Crystal, Symmetry, Case, Method, Remark, Result
clean GaN(10-10), -, "ordered monolayer of the thiol C11H25NS (R-SH → RS* + H*, R = 11-aminoundecyl, H* on a surface anion), grafting density 4.06 molecules/nm², 2 per simulation cell", r2SCAN+rVV10 on rev-vdW-DF2 geometries, not checked against measurements, "per-molecule reaction energy ΔEr (from the uncoated surface and gaseous reactant, ΔEr < 0 favorable) -3.91 eV"
"(101) surface of α-cristobalite SiO2 bearing 4.9 single silanols per nm², with 1.2 HCl per nm² added", -, "recoil ejection of H2O from the surface, 7.274 eV of recoil energy imparted along the outward normal to the entire H2O moiety, attached via 1 O–Si bond with its O lying 1.40 Å beneath the topmost atom, 1.63 nm² simulation cell, 0 K, single run", r2SCAN molecular dynamics, "may be off, as the trajectory didn't conserve energy well", magnetic moment summed over the atomic spheres of the H2O at 98.76 fs 0.00 μB; magnetic moment summed over the atomic spheres of the H2O at 121.21 fs 0.00 μB
Si3N4/Al0.25Ga0.75N system (polar Al0.25Ga0.75N orientations), -, Si atom (bonded to 4 N at 1.74 to 1.91 Å; 4.1 Å from the defect's centre; 2.2 Å into the amorphous Si3N4 from the interface at the metal face (0001) of Al0.25Ga0.75N) at a Ga dangling bond (backed by three N) (charge +1; 1.1 Å into the Al0.25Ga0.75N from the interface at the metal face (0001) of Al0.25Ga0.75N) in a stack, hybrid DFT (HSE06), one small model of the interface, Si IAO charge (ground state) 1.42 e
single interstitial Rh atom in a-Sc2O3, -, "net charge +1, mean of the cells", DFT (r2SCAN), a learned potential made the glass, Bader charge of Rh in the initial state of the migration 0.44 e; net spin moment at the initial site of the migration path 0.0 μB; nearest-neighbor distance of Rh in the initial state of migration 2.02 Å; lattice strain energy of the amorphous network before the migration jump 1.32 eV
β-Si3N4 (10-10) facet functionalized with NH2 at 4.5/nm² and NH at 4.5/nm², -, "intact adsorbed GaMe3, coverage = 0.76/nm2", r2SCAN on r2SCAN+rVV10 geometries, -, "vacuum level (VL) shift due to the adsorbate, referenced to the adsorbate-free surface 0.54 eV"
interstitial O in amorphous In-Ga-Zn oxide (In:Ga:Zn = 4:1:1), -, -, DD-PBE0, a learned potential made the glass; not checked against measurements; it may sooner change its charge at most sites; a lower hop is often missed, "standard deviation over sites of the lowest single-hop barrier (charge -2, the spare oxide ion moves on) 0.41 eV; standard deviation over sites of the lowest single-hop barrier (charge 0, the O-O bond passes to another pair of O) 0.18 eV"
reaction HfH(NH2)(Cp)* → HfH(Cp)* + NH2* on Hf/N-terminated HfN(100), -, -, r2SCAN+rVV10//rev-vdW-DF2, this method puts whole depositions too far uphill, ΔE_rxn (species adsorbed separately) 0.90 eV
H impurity in the coherent twin boundary (Σ3 [1-10](111) symmetric tilt) of FCC Al, -, solute coverage 1.21 atoms/nm², DFT (PBEsol), the same calculation in r2SCAN missed its lab check; the solute's site lies off the boundary plane, "segregation energy at the most favorable segregation site, referenced to the lowest-energy bulk Al site (negative means segregation is favorable) -0.05 eV"
rutile GeO2 with 2.8 substitutions per nm² (2 F for one O) on its originally clean (110) facet, -, "reaction O(surface) + 2 HF(g) → 2 F(surface) + H2O(g), 1.07 nm^2 surface supercell", r2SCAN+rVV10, not checked against measurements; sensitive to the slab's thickness, "average reaction energy from zero to this coverage -1.60 eV; avg. reaction energy, initial coverage 1.9 nm⁻², final coverage as stated -1.44 eV"
a-Al2O3 with OH coverage of 7.2 nm⁻², -, "N atom (in C8H25N4Zr; bonded to 2 C and Zr; one of 3 alike) of reacted Zr(NMe2)4 (turned into C8H25N4Zr (with H from the slab, on O)), coverage = 0.45/nm2", HSE06 ΔSCF on r2SCAN+rVV10 geometries, "not checked against measurements; one small patch, and a learned potential made the glass; the surface is metastable, as it has a lower form; other products may be lower", nitrogen 1s binding energy minus that of nitrogen bonded to 2 carbon atoms and one zirconium atom in gaseous Zr(NMe2)4 -0.57 eV
isolated Bi adatom on a 1T-PtSe2 monolayer, -, -, rev-vdW-DF2, the same calculation in r2SCAN+rVV10 missed its lab check on barriers; assumes that the spin changes freely along the path, hopping barrier along the easiest diffusion direction 0.120 eV
"rupture of the Zr–N linkage of Zr(OH)3-NH2, a molecular model of the oxidised zirconium nitride surface, by the F⁻ anion in aqueous medium", -, "3 additional explicit waters, etchant concentration 1 mol/L, via initial coordination of the entering group to the metal", r2SCAN-D4/SMD//B3LYP-D4, this method missed its lab check; includes the metal's uptake of water; the metal may hold too few waters, "ΔG‡(TS1) vs. separated reactants (Zr–F formation, 25 °C) -54.5 kJ/mol"
pristine Ru(0001), -, "band of the up-and-down vibration of H bonded to three Ru (one mode per cell) at the reacting site after the step NH2* → NH* + H* (earlier: NH2 is adsorbed alone), supercell cross-section 1.0 nm²", r2SCAN+rVV10, such values missed their lab check in r2SCAN+rVV10; the product may have lower forms, harmonic frequency ω 1208 1/cm; harmonic vibrational frequency upon H-to-D isotopic substitution 856 1/cm
"free-standing Hf0.5Zr0.5O2 slab (parent phase: polar orthorhombic Pca21, orientation: (100), cation layers: 6)", -, "polar axis c, Hf and Zr in alternate planes, 1×2 cell, bare, doped with 1 Ta for Hf and 1 N for O per 51 Å² cell, dopants in the outermost cation layer at the face with the lower vacuum level before doping", r2SCAN+rVV10, not checked against measurements; the doped film is only metastable, "E_sol (monoclinic TaON consumed, monoclinic HfO2 released) -0.173 eV per Ta; dopant-induced change in the vacuum energy difference across the slab (surface with higher E_vac before doping minus the opposite surface) 0.25 eV"
Ta2AlC, P63/mmc, Sc on the Al site (ScAl), RPBE on r2SCAN geometries, not checked against measurements, solution energy of Sc relative to bulk Sc and bulk Al 0.71 eV
"free-standing ZrO2 slab (parent phase: polar orthorhombic Pca21, orientation: (001), cation layers: 12)", -, "polar c axis, 1 O²⁻ moved from the negative face to the positive face per 1×2 surface supercell of 53 Å²", r2SCAN+rVV10, not checked against measurements, vacuum level (VL) offset of the +P face with respect to the −P face -0.18 eV
interfacial Sc in the Cu(111)/bcc-Ta(110) coincidence-lattice supercell, -, "interfacial solute density of one atom per 0.78 nm², 14:10 surface cells in coincidence at 10.2°, tantalum layer strained by 3.1% and -2.7%", DFT (r2SCAN), "not checked against measurements; an idealized interface, with no sites tried inside the Ta; the conductor would break within itself first", energy of segregation to the free tantalum fracture surface from substitutional solution in bulk copper (negative when exothermic) 0.00 eV
"amorphous multicomponent oxide with In, Ga and Zn cations in a mole ratio of 2:3:1", -, "In atom (bonded to 6 O; 2.80 Å from the defect) at an O vacancy holding two H (charge +2; as one H on metal and a hydroxyl; the missing O was bonded to 1 In and 2 Ga; nearest metals Ga at 1.9 Å, In at 2.1 Å, Ga at 2.5 Å, In at 3.1 Å and Ga at 3.5 Å)", HSE06 on r2SCAN geometries, "such values missed their lab check, which had only other elements; a learned potential made the glass", quadrupole coupling constant C_Q of ¹¹⁵In -196 MHz
the aqueous cleavage of the Si-N bond of Si(OH)3-NHSi(NH2)3 (a cluster model of silicon nitride) by water, -, "3 further explicit waters, in pure water, associative path", ωB97M-V/C-PCM//B3LYP-D4, this method missed its lab check; ωB97M-V's Si-N barriers are far below those from measured etch rates, activation free energy at 25 °C (largest rise from the reactants or any earlier minimum) 84.2 kJ/mol; log10 of the Eyring rate constant per bond (s⁻¹) in pure water at 25 °C -2.0
wolfram, Pm-3n, "P–vacancy complex, most stable of the nonequivalent W vacancy sites", DFT (r2SCAN), not checked against measurements, log10 of the vacancy-to-host-atom ratio at which half of the phosphorus is trapped at 100 °C -91.8; log10 of the vacancy-to-host-atom ratio at which half of the phosphorus is trapped at 400 °C -51.3; log10 of the vacancy-to-host-atom ratio at which half of the phosphorus is trapped at 800 °C -32.5
otherwise H-covered diamond(001)-2×1, -, "reaction H(g) + NH2* → NH* + H2(g) (abstraction by a radical) at a surface C atom, H* on an C next to the site, 1.01 nm² cell", HSE06-D3(BJ)//r2SCAN+rVV10, r2SCAN+rVV10 missed its lab check on barriers, "surface reaction barrier from the adsorbed reactant, E_act 0.31 eV; ETS − E(separated reactants) 0.29 eV; reverse activation barrier measured from the adsorbed final state 0.52 eV; overall reaction barrier, maximum energy rise from any state to a subsequent state, including product desorption 0.31 eV"
reaction NiCl2(g) + SiH2Cl2(g) → Ni(SiHCl2)Cl(g) + HCl(g), -, -, CCSD(T)//ωB97X-D3(BJ), not checked against measurements; a large T1 diagnostic; an atom bridges the metal and another atom in the product, enthalpy of reaction at 298 K 58.1 kJ/mol
baddeleyite-type hafnium(IV) oxide, -, "Al-Al pair (AlHf–AlHf), μ_tot(q = -1) = 1 μB, μ_tot(q = -2) = 0 μB, q = -1 in a metastable atomic configuration", r2SCAN + one-dimensional multiphonon theory with HSE06 coupling, "one charge is never the lowest (negative U); the host also self-traps holes; from an extrapolated curve; other routes probably dominate; such values missed their lab check badly, and real capture can be far faster", "hole-capture cross section of the -2 charge state at 300 K, direct multiphonon process 2.7e-16 cm²"
otherwise H-saturated Si(001)(2×1), -, "reaction Sb(CH3)3(g) → Sb(CH3)2* + CH3* (dissociative adsorption) at neighbouring atoms of two dimers in one row (bare Si and bare Si), periodic surface cell, 2.36 nm²", rev-vdW-DF2//r2SCAN+rVV10, r2SCAN+rVV10 missed its lab check on barriers, "surface reaction barrier from the adsorbed reactant, E_act 1.23 eV; ETS − E(separated reactants) -0.21 eV; reverse activation energy 2.77 eV"